{"compound": "AlFeCr2", "space_group": "Pmmm, no. 47", "method": "r2SCAN meta-GGA", "remark": "doubtful: it relaxed to a cell whose proportions differ from the given one's by over 8%", "net magnetic moment μ [μB per atom]": 0.39}
{"compound": "FeMn2Ti3", "space_group": "P4/mmm, no. 123", "system": "+3% biaxial strain in the (001) plane, other dimensions held", "method": "DFT (PBEsol)", "net magnetic moment μ [μB per atom]": 0.22}
{"compound": "Cu3CeBi2", "space_group": "P-3m1", "method": "r2SCAN meta-GGA", "net magnetic moment μ [μB per atom]": 0.18}
{"compound": "CoMg", "space_group": "P4/mmm, no. 123", "method": "r2SCAN+SOC", "net magnetic moment μ [μB per atom]": 0.63}
{"compound": "FePt3", "space_group": "I4/mmm", "expt.": "FePt3 (disordered fcc, Fm-3m): saturation moment per atom 1 μB (disordered by cold working, low temperature)", "method": "HSE06 hybrid DFT", "net magnetic moment μ [μB per atom]": 1.19}
{"compound": "MnS2", "space_group": "P-3m1", "method": "PBEsol+SOC", "net magnetic moment μ [μB per atom]": 0.98}
{"compound": "CmPt2", "space_group": "Fd-3m, no. 227", "method": "DFT (PBEsol)", "net magnetic moment μ [μB per atom]": 2.31}
{"compound": "Pt4VMnTa2", "space_group": "Cmmm, no. 65", "method": "AM05", "net magnetic moment μ [μB per atom]": 0.29}
{"compound": "gadolinium disilicate", "space_group": "C2/m, no. 12", "system": "at 5 GPa", "method": "DFT (PBEsol)", "net magnetic moment μ [μB per atom]": 1.27}
{"compound": "BaCrNiAs2", "space_group": "I-4m2", "system": "+2.4% biaxial strain in the (100) plane", "method": "TASK", "remark": "doubtful", "net magnetic moment μ [μB per atom]": 0.40}
{"compound": "NiCoFe4", "space_group": "P2/m, no. 10", "method": "DFT-LDA", "net magnetic moment μ [μB per atom]": 2.08}
{"compound": "manganese(IV) oxide", "space_group": "Pnnm, no. 58", "system": "at 4.5 GPa", "method": "WC", "net magnetic moment μ [μB per atom]": 0.99}
{"compound": "Nb2MoCo", "space_group": "P4/mmm", "system": "+3.6% uniaxial strain along [001]", "method": "TASK", "net magnetic moment μ [μB per atom]": 0.35}
{"compound": "AuRhFe2", "space_group": "C2/m, no. 12", "method": "HSE06 hybrid DFT", "remark": "doubtful: the run may have ended in a false, metastable or unconverged electronic or spin state", "net magnetic moment μ [μB per atom]": 1.89}
{"compound": "MoNbSeTe3", "space_group": "P3m1, no. 156", "system": "+3% biaxial strain in the (0001) plane", "method": "rVV10", "remark": "doubtful: two programs disagree under rVV10", "net magnetic moment μ [μB per atom]": 0.10}
{"compound": "RuLaBaO4", "space_group": "I4mm, no. 107", "method": "MGGAC", "net magnetic moment μ [μB per atom]": 0.14}
{"compound": "MnCs2F5", "space_group": "P4/mmm, no. 123", "method": "r2SCAN meta-GGA", "net magnetic moment μ [μB per atom]": 0.00}
{"compound": "MnYSi", "space_group": "P4/nmm, no. 129", "method": "DFT-LDA", "net magnetic moment μ [μB per atom]": 0.66}
{"compound": "Cu3CrTe2Se2", "space_group": "Cmm2, no. 35", "method": "WC", "net magnetic moment μ [μB per atom]": 0.13}
{"compound": "SnMnRb2S4", "space_group": "I-42m, no. 121", "method": "AM05", "net magnetic moment μ [μB per atom]": 0.00}
{"compound": "Zn2BeMnO4", "space_group": "I-42m, no. 121", "system": "-2.4% uniaxial strain along [110], other dimensions held", "method": "MS1", "net magnetic moment μ [μB per atom]": 0.62}
{"compound": "L12 TiCo3", "space_group": "Pm-3m", "system": "-3.6% biaxial strain in the (111) plane", "method": "r2SCAN+SOC", "remark": "doubtful", "net magnetic moment μ [μB per atom]": 0.68}
{"compound": "Pb3V2NbMg6", "space_group": "C2/m, no. 12", "method": "HSE06 hybrid DFT", "net magnetic moment μ [μB per atom]": 0.31}
{"compound": "MoCs2Cl5", "space_group": "P4/mmm, no. 123", "method": "SCAN", "remark": "not the ground state", "net magnetic moment μ [μB per atom]": 0.38}